Simulation summary

Crystal & System & Functional & Remark & Stable charge across the gap of Si [e] \\
\hline
a Si dangling bond (backed by two O and one Si) with added SH near the interface of SiO2 on Si(110) & 1.4 Å into the amorphous SiO2 from interface 1 & HISS & one site in one model; shallow levels aren't counted; a lower structure may be missing & 0.00 \\
dangling bond on twofold Si-coordinated N with H added near the Si2N2O/Si(001) interface & 3.2 Å into the amorphous Si2N2O from interface 2 & HISS & one site in one model; shallow levels aren't counted; a lower structure may be missing & 0.00 \\